Calculated properties

DFT-HSE06 run on Si dangling bond (three O back bonds) near the SiO2/Si(001) interface (model 4), 3.3 Å from interface 1 on the amorphous SiO2 side (remark: one site in one model; its depth differs with its charge; this method missed its lab check; includes rebonding) finished: mass-weighted atomic displacement on charge capture or emission, ΔQ (+1/0) = 9.1 amu^½ Å
HISS run on bixbyite In2O3 (Ia-3), P on O's site, net spin 1 μB at charge +2 and 0 μB at charge +1 (remark: it has rearranged away from the named sites; one charge is never the lowest (negative U)) finished: mass-weighted structural difference ΔQ = (Σ m_i ΔR_i²)^½ between charge states +2 and +1 = 2.72 amu^½ Å, maximum atomic displacement between charge states +2 and +1 = 0.14 Å